First-principles data

| compound | method | remark | BDE(0 K) [eV] |
|---|---|---|---|
| dissociation of gaseous SbCl₃(NH₃) into SbCl₃ and NH₃ | r²SCAN-D4//ωB97X-D3(BJ) | not checked against measurements | 0.43 |
| dissociation of ClNO into NO and Cl in the gas phase | PBE0-D3(BJ)//ωB97X-D3(BJ) | not checked against measurements | 1.67 |
| gas-phase dissociation SnMeI → SnMe + I | B2GP-PLYP-D3(BJ)//ωB97X-D3(BJ) | not checked against measurements | 2.87 |
| dissociation of gaseous CrO₂(OH) into CrO₂ and OH | r²SCAN-D4//ωB97X-D3(BJ) | not checked against measurements; the double hybrid and the other functionals disagree | 4.38 |
| gas-phase diatomic PCl dissociating to P + Cl | PBE0-D3(BJ)//ωB97X-D3(BJ) | not checked against measurements | 3.47 |
| the gas-phase dissociation TiHCl → TiCl + H | B2GP-PLYP-D3(BJ)//ωB97X-D3(BJ) | not checked against measurements | 2.75 |
| the gas-phase dissociation Ru(CO)3(OH2) → Ru(CO)3 + H2O | r²SCAN-D4//ωB97X-D3(BJ) | not checked against measurements | 1.02 |
| dissociation of gaseous Co(NH₂)₂ into Co(NH₂) and NH₂ | B2GP-PLYP-D3(BJ)//ωB97X-D3(BJ) | not checked against measurements | 3.76 |